Calculated properties

Calculations on B1 RbI with PET-OMAD-S (machine-learned potential) yield an incompressibility of 11 GPa. As measured, it has a bulk modulus of 10.6 GPa (rocksalt, 293 K).